First-principles data

Task: estimate the G0W0@ωB97X-D3(BJ)//ωB97X-D3(BJ) result for gaseous Ir(C2H4)(CO) (name: carbonyl(ethylene)iridium) (remark: not checked against measurements).
Answer: EB of occupied level 13 (numbered from the HOMO, degenerate levels grouped) 16.7 eV, EB of occupied level 14 (numbered from the HOMO, degenerate levels grouped) 18.7 eV, EB of occupied level 15 (numbered from the HOMO, degenerate levels grouped) 20.1 eV, EB of occupied level 16 (numbered from the HOMO, degenerate levels grouped) 25.1 eV and EB of occupied level 17 (numbered from the HOMO, degenerate levels grouped) 34.5 eV

Task: estimate the G0W0@ωB97X-D3(BJ)//ωB97X-D3(BJ) result for gaseous Co(CO)2(NO)(NCMe) (name: (acetonitrile)dicarbonyl(nitrosyl)cobalt) (remark: not checked against measurements; spin-contaminated).
Answer: EB of occupied level 13 (numbered from the HOMO, degenerate levels grouped) 15.5 eV, EB of occupied level 14 (numbered from the HOMO, degenerate levels grouped) 15.5 eV, EB of occupied level 15 (numbered from the HOMO, degenerate levels grouped) 15.5 eV, EB of occupied level 16 (numbered from the HOMO, degenerate levels grouped) 15.7 eV, EB of occupied level 17 (numbered from the HOMO, degenerate levels grouped) 16.2 eV and EB of occupied level 18 (numbered from the HOMO, degenerate levels grouped) 16.5 eV

Q: What does G0W0@ωB97X-D3(BJ)//ωB97X-D3(BJ) give for gaseous Nb(O)H(OiPr)2 (name: hydridodiisopropoxooxoniobium) (remark: not checked against measurements)?
A: The EB of occupied level 13 (numbered from the HOMO, degenerate levels grouped) is 15.1 eV, the EB of occupied level 14 (numbered from the HOMO, degenerate levels grouped) is 15.8 eV, the EB of occupied level 15 (numbered from the HOMO, degenerate levels grouped) is 16.6 eV, the EB of occupied level 16 (numbered from the HOMO, degenerate levels grouped) is 19.6 eV, the EB of occupied level 17 (numbered from the HOMO, degenerate levels grouped) is 19.7 eV and the EB of occupied level 18 (numbered from the HOMO, degenerate levels grouped) is 22.8 eV.

Q: What does G0W0@ωB97X-D3(BJ)//ωB97X-D3(BJ) give for gaseous C3F3 (name: trifluoropropargyl radical) (remark: not checked against measurements)?
A: The EB of occupied level 13 (numbered from the HOMO, degenerate levels grouped) is 24.1 eV, the EB of occupied level 14 (numbered from the HOMO, degenerate levels grouped) is 26.2 eV, the EB of occupied level 15 (numbered from the HOMO, degenerate levels grouped) is 38.8 eV, the EB of occupied level 16 (numbered from the HOMO, degenerate levels grouped) is 39.7 eV and the EB of occupied level 17 (numbered from the HOMO, degenerate levels grouped) is 40.5 eV.

Q: What does G0W0@ωB97X-D3(BJ)//ωB97X-D3(BJ) give for gaseous GeH2(NMe2) (name: (dimethylamido)dihydridogermanium) (remark: not checked against measurements)?
A: The EB of occupied level 13 (numbered from the HOMO, degenerate levels grouped) is 18.0 eV, the EB of occupied level 14 (numbered from the HOMO, degenerate levels grouped) is 20.7 eV, the EB of occupied level 15 (numbered from the HOMO, degenerate levels grouped) is 23.2 eV and the EB of occupied level 16 (numbered from the HOMO, degenerate levels grouped) is 27.8 eV.

Task: estimate the G0W0@ωB97X-D3(BJ)//ωB97X-D3(BJ) result for gaseous Mo(MeCp)(CO)2 (name: dicarbonyl(methylcyclopentadienyl)molybdenum) (remark: not checked against measurements).
Answer: EB of occupied level 13 (numbered from the HOMO, degenerate levels grouped) 14.6 eV, EB of occupied level 14 (numbered from the HOMO, degenerate levels grouped) 14.7 eV, EB of occupied level 15 (numbered from the HOMO, degenerate levels grouped) 14.9 eV, EB of occupied level 16 (numbered from the HOMO, degenerate levels grouped) 15.0 eV, EB of occupied level 17 (numbered from the HOMO, degenerate levels grouped) 17.1 eV and EB of occupied level 18 (numbered from the HOMO, degenerate levels grouped) 17.6 eV

Q: What does G0W0@ωB97X-D3(BJ)//ωB97X-D3(BJ) give for gaseous TaCl4(NHMe) (name: tetrachloro(methylamido)tantalum) (remark: not checked against measurements)?
A: The EB of occupied level 13 (numbered from the HOMO, degenerate levels grouped) is 15.6 eV, the EB of occupied level 14 (numbered from the HOMO, degenerate levels grouped) is 15.8 eV, the EB of occupied level 15 (numbered from the HOMO, degenerate levels grouped) is 17.2 eV, the EB of occupied level 16 (numbered from the HOMO, degenerate levels grouped) is 22.5 eV, the EB of occupied level 17 (numbered from the HOMO, degenerate levels grouped) is 24.6 eV and the EB of occupied level 18 (numbered from the HOMO, degenerate levels grouped) is 25.2 eV.

Task: estimate the G0W0@ωB97X-D3(BJ)//ωB97X-D3(BJ) result for gaseous SiF3(dmp) (name: (3-dimethylaminopropyl)trifluorosilane).
Answer: EB of occupied level 13 (numbered from the HOMO, degenerate levels grouped) 15.4 eV, EB of occupied level 14 (numbered from the HOMO, degenerate levels grouped) 15.8 eV, EB of occupied level 15 (numbered from the HOMO, degenerate levels grouped) 16.0 eV, EB of occupied level 16 (numbered from the HOMO, degenerate levels grouped) 16.2 eV, EB of occupied level 17 (numbered from the HOMO, degenerate levels grouped) 16.6 eV and EB of occupied level 18 (numbered from the HOMO, degenerate levels grouped) 16.9 eV

Q: What does G0W0@ωB97X-D3(BJ)//ωB97X-D3(BJ) give for gaseous Sr(C5Me5) (name: (pentamethylcyclopentadienyl)strontium) (remark: not checked against measurements)?
A: The EB of occupied level 13 (numbered from the HOMO, degenerate levels grouped) is 19.6 eV, the EB of occupied level 14 (numbered from the HOMO, degenerate levels grouped) is 22.6 eV, the EB of occupied level 15 (numbered from the HOMO, degenerate levels grouped) is 23.9 eV and the EB of occupied level 16 (numbered from the HOMO, degenerate levels grouped) is 26.2 eV.

Q: What does G0W0@ωB97X-D3(BJ)//ωB97X-D3(BJ) give for gaseous Mo(PhEt)2 (name: bis(ethylbenzene)molybdenum) (remark: not checked against measurements)?
A: The EB of occupied level 13 (numbered from the HOMO, degenerate levels grouped) is 13.6 eV, the EB of occupied level 14 (numbered from the HOMO, degenerate levels grouped) is 14.2 eV, the EB of occupied level 15 (numbered from the HOMO, degenerate levels grouped) is 14.6 eV, the EB of occupied level 16 (numbered from the HOMO, degenerate levels grouped) is 15.5 eV, the EB of occupied level 17 (numbered from the HOMO, degenerate levels grouped) is 16.9 eV and the EB of occupied level 18 (numbered from the HOMO, degenerate levels grouped) is 18.7 eV.

Task: estimate the G0W0@ωB97X-D3(BJ)//ωB97X-D3(BJ) result for gaseous CHF2CHF (name: 1,2,2-trifluoroethyl radical) (remark: not checked against measurements).
Answer: EB of occupied level 13 (numbered from the HOMO, degenerate levels grouped) 22.3 eV, EB of occupied level 14 (numbered from the HOMO, degenerate levels grouped) 25.2 eV, EB of occupied level 15 (numbered from the HOMO, degenerate levels grouped) 25.7 eV, EB of occupied level 16 (numbered from the HOMO, degenerate levels grouped) 37.7 eV and EB of occupied level 17 (numbered from the HOMO, degenerate levels grouped) 39.3 eV

Task: estimate the G0W0@ωB97X-D3(BJ)//ωB97X-D3(BJ) result for gaseous Ru(OAc) (name: (acetato)ruthenium) (remark: not checked against measurements).
Answer: EB of occupied level 13 (numbered from the HOMO, degenerate levels grouped) 15.6 eV, EB of occupied level 14 (numbered from the HOMO, degenerate levels grouped) 17.5 eV, EB of occupied level 15 (numbered from the HOMO, degenerate levels grouped) 23.6 eV, EB of occupied level 16 (numbered from the HOMO, degenerate levels grouped) 29.3 eV and EB of occupied level 17 (numbered from the HOMO, degenerate levels grouped) 32.3 eV